Formula; Space group; Theory; Remark; Top optical phonon [cm⁻¹]
monoclinic VTa3O10; Pm; SevenNet-l3i5 (machine-learned potential); without LO-TO splitting; 993